According to r²SCAN, Th3P4-type Nd₃Te₄ (remark: 4f moments left out) has a net spin moment of 0.00 μB per atom.